[r2SCAN+rVV10] orthorhombic MoZnPoO6 (P21212, no. 18): hole mass (along b) = 2.6 m_e, hole mass (along c) = 3.2 m_e, hole mass (along a) = 4.2 m_e